Calculations on the reaction O-H* + Hf(NMe2)4 → O-Hf(NMe2)3* + HNMe2 (Hf(NMe2)4 = tetrakis(dimethylamido)hafnium) at a full inhibitor layer of acetic acid (bound by AcOH + OH* → C2H3O2* + H2O; 3.4 per nm²), less one molecule per cell, on a-SiO2 (4.1 OH/nm²) (cell footprint 1.45 nm², gas pressure set to 10 Pa) with transition-state theory on HSE06-D3(BJ)//r2SCAN+rVV10 (remark: not checked against measurements; one patch of a glass that a learned potential made; the slab has a lower form; with estimated vibrations) yield an Ea for desorption of the gaseous product (Arrhenius, 250 °C) of 0.70 eV and a log10 of the rate coefficient for desorption of the gaseous product in s⁻¹ at 250 °C of 10.0.